Calculated properties

At the PBEsol level, tetragonal yttrium(III) phosphide (YP) (I4/mmm) shows a near-Fermi-level density of states (DOS, window half-width ≈ 0.4 eV) of 0.131 states/eV per atom, a Drude plasma energy ħω_p averaged over directions of 2.509 eV, a free-carrier plasma energy in the ab plane of 2.514 eV, a Drude plasma energy ħω_p along the c axis of 2.499 eV, a direction-averaged ρλ of 55.27 10⁻¹⁶ Ω m² and an in-plane ρλ product of 55.28 10⁻¹⁶ Ω m².

At the PET-OMAD-S (machine-learned potential) level, Sb on a lattice site in c-elemental silicon (1 out of 32) shows an energy of substitution of 0.87 eV.

In the lab, ZnH2SeO5 (C2/c) shows a formation enthalpy of -983.07 kJ/mol (298.15 K, solution calorimetry). According to PBE, kieserite-type ZnH₂SeO₅ has a formation energy per atom of -0.97 eV per atom.

At the LDA level, the (112̄0) surface plane of rhombohedral TiNiSi₄ (R3̄m) (film thickness 3.6 Å) shows a work function φ of 4.43 eV.

At the PBE level, the (110) surface plane of orthorhombic Fe₂CoNiB₂ (Fmm2) (film thickness 3.6 Å) shows a near-Fermi-level density of states (DOS, window half-width ≈ 0.2 eV) of 0.812 states/eV per atom, an electron spin polarization in an energy window around EF of -49.96 % and a max. atomic spin moment ms of 2.640 Bohr magnetons.

According to MACE-MPA-0 (machine-learned potential), monoclinic Pb₆SSe₅ (C2/m) has a formation energy per atom of -0.57 eV per atom.

According to PBEsol, the (010) surface plane of orthorhombic IrPd₂ (Cmmm) (film thickness 17.4 Å) has a mean nearest-neighbour distance of 2.676 Å, an extent of the slab's atomic coordinates along the surface normal of 15.59 Å and a shortest interatomic contact of 2.642 Å.

According to PET-OMAD-S (machine-learned potential), rhombohedral HfSiC₂ (R3m) (remark: doubtful: the cell is unstable against strain in DFT) has a stiffness matrix element C44 of 21.19 GPa and an isotropic Poisson ratio (VRH) of 0.353.

At the MACE-MPA-0 (machine-learned potential) level, tetragonal SrCaBa₂Zr₄O₁₂ (I4/mmm) shows a formation energy per atom of -3.33 eV per atom.

At the Stillinger-Weber (force field) level, Hg8Se3STe4 (P3m1) shows an average volume per atom of 30.4 A^3/atom.

At the PBEsol level, NaLiH2 (P4/mmm) shows a bulk elastic modulus of 30 GPa.

According to r2SCAN, a neutral interstitial O atom in bcc molybdenum (54-atom host supercell) has a near-Fermi-level density of states (DOS, window half-width ≈ 0.4 eV) of 0.596 states/eV per atom.